According to DFT-r2SCAN, the bismuth zinc vanadium oxide BiZnVO<sub>5</sub> (No. 14) has an electron effective mass of 5.40 m_e.